Computed values

Crystal & Theory & Remark & Result \\
\hline
Pb2O3 (100)/PbTe (110) interface & r2SCAN+rVV10 with HSE06 band edges & - & valence offset (film less substrate) -1.95 eV \\
Si3Ge (112) [diamond structure (110)]/AlP (110) interface & HSE & not checked against measurements & valence offset (film less substrate) 1.34 eV; conduction offset (film less substrate) -0.08 eV \\
CuGaSe2 (110)/YNiSb (110) interface & r2SCAN+rVV10 with HSE06 band edges & - & valence offset (film less substrate) -0.59 eV; conduction offset (film less substrate) 0.38 eV \\
Ba3GeO (010)/Y2MoO6 (100) interface & r2SCAN+rVV10 with HSE06 band edges & - & valence offset (film less substrate) 2.83 eV; conduction offset (film less substrate) 0.08 eV \\
triclinic HfZrO4 (110) [baddeleyite (110)]/TiO2 (100) (P42/mnm) interface & r2SCAN+rVV10 with HSE06 band edges & - & valence offset (film less substrate) -0.05 eV; conduction offset (film less substrate) 1.95 eV \\
YF3 (101)/GdNbO4 (010) interface & r2SCAN+rVV10 with HSE06 band edges & 4f levels left out & valence offset (film less substrate) -2.68 eV; conduction offset (film less substrate) 2.44 eV \\
GdVO4 (100)/tetragonal ZrO2 (101) interface & r2SCAN+rVV10 with HSE06 band edges & 4f levels left out & valence offset (film less substrate) 0.06 eV; conduction offset (film less substrate) -1.17 eV \\
Cmcm Sr2Ta2O7(010) on P4/nmm LaCuOS(102) & r2SCAN+rVV10 with HSE06 band edges & - & valence offset (film less substrate) -3.22 eV; conduction offset (film less substrate) -1.72 eV \\